DFT results

Calculations on VSn2S3Se3 in R3 with r²SCAN+D3(BJ) (remark: without LO-TO splitting) yield a highest optical phonon frequency at Γ of 354 cm⁻¹.
With MACE-MPA-0+D3(BJ) (machine-learned potential), we obtain for ScHfTaO6 in P4_2nm a mean atomic volume of 12 Å³/atom.
With SOGGA, we obtain for TaZr2 in P6/mmm a C13 of 66.16 GPa, a C33 of 288.2 GPa, a C44 of 26.93 GPa, a νH of 0.361, a longitudinal wave velocity of the polycrystalline aggregate of 4.313 km/s and a polycrystalline transverse sound velocity of 2.009 km/s.
Calculations on Rb2SeBr4 in I4/mmm (+2% biaxial strain in (110), no Poisson relaxation) with SG4 yield a lowest q = 0 optical phonon frequency ν_opt (minus sign if imaginary) of 29.05 cm⁻¹, an average high-frequency dielectric constant of 3.137 and a n∞ (orientational average) of 1.771.